Calculated properties

Ir2PdGa (space group P4/mmm); PBEsol+SOC; average DOS within approximately ±0.2 eV of the Fermi level: 0.749 states/eV per atom